Calculated properties

Compound & Space group & Case & Method & Remark & Calculated band gap [eV] \\
\hline
Bi3 S3 Sb1 Te3 & Pm & -2.4% uniaxial strain along [010] & HSE06+D3(BJ) & - & 0.87 \\
MnRh2Al & Fm-3m & - & vdW-DF2 & - & 0.00 \\
ordered InAs$_{0.625}$Sb$_{0.375}$ & R3m & - & PBEsol+D3(BJ) & - & 0.00 \\
Al3In2As5 & Imm2 & - & WC & - & 0.84 \\
Ce2 O2 S1 & P-3m1 & on the lattice of Sm2O2S & HSE06 & doubtful & 1.87 \\
Ba2TlO3Br & P4/nmm & - & PBEsol+D3(BJ) & doubtful: the gap is so narrow that the bands may be crossed or inverted & 0.10 \\
ordered In$_{0.5}$Al$_{1.5}$NAs & P3m1 & - & HSE12s & - & 0.00 \\
TiTaPtAl5 & Pmm2 & - & HISS & - & 0.00 \\
Hf1 Mg1 Na2 Te4 & P2/m & - & HISS & - & 1.19 \\
TiMnRhGe & F-43m & -0.8% biaxial strain in the (001) plane & r2SCAN & - & 0.36 \\
Al1 Si1 Te3 & C2/m & +0.5% biaxial strain in the (001) plane & GLLB-SC & - & 2.19 \\
TiNbMo6 & Amm2 & - & sX-LDA & - & 0.00 \\